The reaction O-SiHCl2* + H2O → O-SiHCl(OH)* + HCl (co-reactant's ligand exchange; following O-H* + SiHCl3 → O-SiHCl2* + HCl; the grafted Si is bonded to one O of the surface) on hydroxylated (101) surface of α-cristobalite SiO2, 4.9 OH nm⁻², all single silanols (1.63 nm² simulation cell) was studied in ωB97M-V//r2SCAN+rVV10 with a CCSD(T) cluster correction (remark: r2SCAN+rVV10 missed its lab check on barriers; the saddle covers only part of the step), where its activation energy with respect to the adsorbed reactant equals 0.50 eV, its apparent activation energy (TS relative to the separated reactants) equals -0.09 eV and its backward barrier from the adsorbed products equals 0.58 eV.
Within ωB97M-V//r2SCAN+rVV10, the reaction O-H* + HfCl4 → O-HfCl3* + HCl (first ligand exchange) on Si(111), with one OH on each top Si atom (1.15 nm² cell) (remark: r2SCAN+rVV10 missed its lab check on barriers; the saddle covers only part of the step) is found to have an activation energy with respect to the adsorbed reactant of 0.32 eV, an apparent activation energy (TS relative to the separated reactants) of -0.93 eV, a barrier for the back reaction out of an intermediate of 0.27 eV and a ΔE‡_overall, largest rise from any state to a subsequent one, desorption step included of 0.32 eV.